DFT results

| formula | case | method | remark | result |
|---|---|---|---|---|
| clean TiN(100) surface | Si atom (bonded to Ti of the surface) of intact adsorbed SiI4, coverage 0.86 per nm² | r2SCAN ΔSCF on r2SCAN+rVV10 geometries | not checked against measurements; partly dissociated, with a bond stretched by over 18%; at best metastable, as a reacted form is lower | XPS chemical shift of Si 2p3/2 vs. Si bonded to 4 I in SiI4(g) (adsorbate-free surface work function added) -6.72 eV; silicon 2p3/2 chemical shift (initial-state part, relative to silicon bonded to 4 I in SiI4 vapour, after adding the work function of the surface without adsorbates) -3.73 eV; final-state (FS) term of the Si 2p3/2 CLS (ref. Si bound to 4 I in SiI4 gas, adsorbate-free surface WF added) -2.99 eV |
| bare m-HfO2(-111) surface | Si atom (bonded to 3 Cl and Si) of intact adsorbed Si2Cl6, coverage 0.76 per nm² | r2SCAN ΔSCF on r2SCAN+rVV10 geometries | not checked against measurements; at best metastable, as a reacted form is lower | Si 2p3/2 CLS vs. the Si site with 3 Cl and one Si as bonded neighbors in gas-phase Si2Cl6 -1.57 eV; Si 2p3/2 chemical shift in the initial-state approximation, referenced to silicon bonded to 3 Cl and one Si in the free Si2Cl6 molecule -0.38 eV; Si 2p3/2 BE shift due to final-state effects (ref. Si bound to 3 Cl and Si in Si2Cl6 vapour) -1.19 eV |
| clean rutile TiO2(110) surface | Si atom (in Cl3Si; bonded to 3 Cl, and to Ti of the surface) of the adsorbed product of the step Si2Cl6 → SiCl3* + SiCl3* (SiCl3 = trichlorosilyl), coverage 0.87 per nm² | PBEsol ΔSCF on r2SCAN+rVV10 geometries | not checked against measurements; the product may have lower forms | Si 2p3/2 CLS vs. the Si site with 3 Cl and one Si as bonded neighbors in gas-phase Si2Cl6 -2.16 eV |